Calculated properties

According to r2SCAN+D3(BJ), AmNTe [P4/nmm] has a net moment of 1.55 μB/atom.
At the rVV10 level, Mn3Sn [Fm-3m, No. 225] ([001] axis strained uniaxially by -1.5%) (remark: not the ground state; doubtful) shows a net moment of 0.25 μB/atom.
At the DFT (PBEsol) level, Co3Ni7 [Amm2, No. 38] ([100] axis strained uniaxially by +2%) shows a net moment of 0.94 μB/atom.
According to r2SCAN+rVV10, V4Cu5O12 [C2/c] has a net moment of 0.14 μB/atom.
According to PBEsol+U, VO2(R) (+2.25% shear deformation between [110] and [001]) has a net moment of 0.33 μB/atom.
According to AM05, Fe2TlTe3 [Cmcm, No. 63] (up-up-down-down antiferromagnetic order) has a net moment of 0.00 μB/atom.
At the DFT (LDA) level, V2Cr3Ru [R-3m] shows a net moment of 0.00 μB/atom.
According to DFT (PBEsol), CaMnF6 [P312] has a net moment of 0.38 μB/atom.
At the DFT (LDA) level, OsF6 [P-31m, No. 162] shows a net moment of 0.29 μB/atom.
At the DFT (PBEsol) level, BaRhBiO6 [P312, No. 149] shows a net moment of 0.22 μB/atom.
According to DFT (r2SCAN), Ni3Fe [I4/mmm, No. 139] has a net moment of 1.27 μB/atom. In experiments on Ni3Fe (Cu3Au type, Pm-3m), the saturation moment per atom is 1.2 μB (ordered, approximate).
At the DFT (r2SCAN) level, MnVO4 [Cmmm] (remark: doubtful) shows a net moment of 0.67 μB/atom.
At the DFT (PBEsol) level, Pt2Ni3CoAl6 [Amm2] shows a net moment of 0.03 μB/atom.
According to DFT (PBEsol), FeCo8 [I4/mmm] (-1% uniaxial strain along [100]) has a net moment of 1.71 μB/atom.
At the r2SCAN+D3(BJ) level, VHfNbS6 [R3, No. 146] shows a net moment of 0.22 μB/atom.
According to hybrid DFT (HSE06), BiVCl6 [R-3] (+2% uniaxial strain along [0001], other dimensions held) has a net moment of 0.25 μB/atom.
According to DFT (PBEsol), Hf3Co2V2Si5 [Pmm2] has a net moment of 0.03 μB/atom.
At the DFT (r2SCAN) level, Sc7Fe2Te2 [Imm2, No. 44] shows a net moment of 0.11 μB/atom.
At the hybrid DFT (HSE06) level, Fe2Al3 [P-3m1, No. 164] (constrained to the Fe2Ga3 lattice) shows a net moment of 0.92 μB/atom.
According to PBE+U, ordered Gd3Ga0.2Al0.8 [R3, No. 146] has a net moment of 5.95 μB/atom.
At the WC level, hexagonal close-packed Ni shows a net moment of 0.63 μB/atom. In experiments on Ni (fcc, Fm-3m), the saturation moment per atom is 0.616 μB (ground state, T = 0).
At the hybrid DFT (HSE06) level, FeBi2O6 [Pnnm, No. 58] shows a net moment of 0.26 μB/atom.
At the DFT (r2SCAN) level, Mn2Rh3Sb [P-3m1, No. 164] (under biaxial strain of -1.5% in the (0001) plane) shows a net moment of 1.67 μB/atom.
At the DFT (PBEsol) level, CrAl4 [I4/m, No. 87] shows a net moment of 0.09 μB/atom.